Computed values

(011̄2) GaF₃ with one additional GaF₃ unit, reaction Ga* + F* + CH4(g) → Ga(CH3)* + HF(g) at the added Ga atom (originally bonded to 6 F), surface unit cell of 2.01 nm²
functional: ωB97M-V//r²SCAN+rVV10
remark: not checked against measurements
reaction energy of the ligand's uptake: 0.45 eV

tetragonal (P42/nmc) ZrO2 with Sc on 12.5% of the cation sites and Nb on 12.5% of the cation sites, stress-free, one quasi-random Zr24Sc4Nb4O64 cell
functional: r²SCAN+rVV10
effective coordination number of O: 3.1
mean bond length of O: 2.121 Å

gaseous tetrakis(isocyanato)silane (Si(NCO)4), O atom (bonded to C; one of 4 alike), isolated gas-phase molecule
functional: r²SCAN+rVV10
bond length O-C: 1.16 Å

dissociative electron attachment to gas-phase CHCl yielding CCl⁻ + H
functional: B2GP-PLYP-D3(BJ)//ωB97X-D3(BJ)
remark: not checked against measurements; a ground state's spin is unsure
thermochemical threshold energy at 0 K: 2.07 eV

α-cristobalite SiO2(101) with 4.9 single silanols per nm², etch step (*CH2)(*O)2SiF + HF(g) → (*O)2SiF2 + *CH3 (HF breaking the Si-C back bond; CH2 in place of one of the site's O neighbours), 1.63 nm² cell
functional: rev-vdW-DF2//r²SCAN+rVV10
remark: not checked against measurements
adsorption energy before reaction (negative if bound): -0.66 eV
reaction energy (from the separated reactants to the product): -0.35 eV

GeH4 adsorbed on bare MgO(100), coverage 0.71 per nm², intact
functional: RPBE-D3//r²SCAN+rVV10
remark: not checked against measurements
adsorption energy (negative if bound): -0.43 eV

amorphous InGaZnO4, Ga atom (neighbours O at 1.82, 1.85, 1.87 and 1.91 Å; nearest metal Ga at 3.04 Å; 4.22 Å from the defect) at an O vacancy (charge +1; the missing O was bonded to 1 In and 2 Ga; nearest metals Ga at 2.2 Å, In at 2.3 Å, Ga at 2.9 Å, In at 2.9 Å and Zn at 3.6 Å)
functional: LAK on r²SCAN geometries
remark: not checked against measurements; a learned potential made the glass; the isotropic part lacks core polarization; this form is never the stable one in HSE06
isotropic ⁶⁹Ga hyperfine coupling: 54.4 MHz
principal ⁶⁹Ga hyperfine value (smallest in size): 51.0 MHz
principal ⁶⁹Ga hyperfine value (middle in size): 51.3 MHz
principal ⁶⁹Ga hyperfine value (largest in size): 61.0 MHz

amorphous HfF4, reaction Hf* + F* + SiCl4(g) → HfCl* + SiFCl3(g) at a top Hf atom (originally bonded to 6 F), 1.39 nm² cell
functional: rev-vdW-DF2//r²SCAN+rVV10
remark: not checked against measurements; one site of one small amorphous model
reaction energy of the ligand's uptake: -0.26 eV

perovskite phase of DyAlO₃, Pnma structure fully optimized at 0 GPa, pseudocubic axes chosen so that a ≤ b ≤ c
functional: DFT-PBEsol
remark: the same calculation in r2SCAN+rVV10 missed its lab check
soft-mode frequency along a: 207 cm-1
soft-mode frequency along b: 211 cm-1
soft-mode frequency along c: 211 cm-1
soft-mode share of the ionic permittivity along a: 0.63
soft-mode share of the ionic permittivity along b: 0.33
soft-mode share of the ionic permittivity along c: 0.33

splitting of SiF₃-OSiH₃ (model cluster for SiO₂) at its Si–O bond by aqueous HF with two etchant molecules taking part, 3 additional explicit water molecules, 1 M preassociated etchant, associative pathway
functional: LC-ωPBE-D3(BJ)/SMD//B3LYP-D4
remark: this method missed its lab check; the change with temperature is unreliable
log10 of the Eyring rate per bond in s⁻¹ (80 °C, 1 mol/L of preassociated etchant): 6.5

product complex of the gas-phase protolysis Mo(CH2CHCH2)Cp(CO)2 + HCOOH → Mo(CH2CHCH2)(HCOO)(CO)2 + CpH, singlet state
functional: r²SCAN-D4//ωB97X-D3(BJ)
remark: not checked against measurements
enthalpy at 298 K relative to the separated reactants: 43.1 kJ/mol

reaction Ni(tmeda)Cl2* → NiCl2* + tmeda* on Ni/Si-terminated NiSi(111), tmeda: tetramethylethylenediamine
functional: RPBE//rev-vdW-DF2
remark: may be bound too weakly, as this method favours another spin; the path may rise further; it probably has a faster way to split; only an estimate, as no saddle converged
activation barrier from the adsorbed reactant: 0.39 eV
energy of the transition state relative to the gas-phase reactant: -0.10 eV

gas-phase reaction Nb(NMe2)5 → Nb(NMe2)4 + NMe2
functional: a collision-limit estimate on r²SCAN-D4//PBE0-D3(BJ)
remark: not checked against measurements
log10 of an upper bound on the high-pressure rate constant in s⁻¹ (200 °C): -2.7
log10 of an upper bound on the high-pressure rate constant in s⁻¹ (300 °C): 1.3
log10 of an upper bound on the high-pressure rate constant in s⁻¹ (400 °C): 4.0

gaseous ZrF(OH)3, name: fluorotrihydroxozirconium
functional: binary-encounter-Bethe (BEB) theory on Hartree-Fock orbitals with an ωB97M-V threshold
remark: not checked against measurements; Hartree-Fock's electronic state may differ from DFT's
peak total electron-impact ionization cross section: 9.79 Å²
electron energy at the peak of the ionization cross section: 100 eV

clean surface of amorphous HfO₂, etch step CF3I(g) → CF3 (on 1 Hf and 1 O) + I (on 1 Hf) (CF3I breaking its C-I bond), surface unit cell of 1.19 nm²
functional: r²SCAN+rVV10
remark: not checked against measurements; one patch of a glass that a learned potential made
activation barrier (from the adsorbed state): 1.74 eV
transition-state energy (relative to the separated reactants): 0.80 eV
reverse barrier: 3.03 eV

gaseous BCl2(dmp), name: dichloro(3-dimethylaminopropyl)borane
functional: binary-encounter-Bethe (BEB) theory on Hartree-Fock orbitals with an ωB97M-V threshold
remark: not checked against measurements
peak total electron-impact ionization cross section: 22.7 Å²
electron energy at the peak of the ionization cross section: 74 eV